Computed values

perovskite PbTiO3 ((001) film at +3% biaxial strain, space group Amm2, pseudocubic axes a ≤ b) was studied in DFT (LDA) (remark: not checked against measurements; functionals give different space groups), where its lattice constant a equals 4.041 Å, its lattice constant b equals 4.041 Å, its lattice constant c equals 3.787 Å, its volume per formula unit equals 61.83 Å³ and its mean bond angle at the anions that join octahedra equals 165.2 degrees.
C54-TiSi2(111), Si-terminated: cyclo[CH(SiI)CHCHCHCH]* → cyclo[CH(Si)CHCHCHCH]* + I* was studied in optB88-vdW//rev-vdW-DF2 (remark: not checked against measurements), where its reaction energy (each species adsorbed separately) equals -0.07 eV.